Simulation summary

Formula & Space group & Functional & Remark & Spin-spiral wavelength λ [Å] & Deviation from collinearity of the nearest mutually rotated spins in the spin spiral [°] & Spin rotation per unit length along the spiral propagation direction [° per nm] \\
\hline
Na3Cu2FeO6 & C2/m & r2SCAN+U & with a gain too small to trust & 38 & 33 & 94 \\
Mg3Ni3MnO8 & R-3m & r2SCAN+U & with a gain too small to trust & 21 & 41 & 172 \\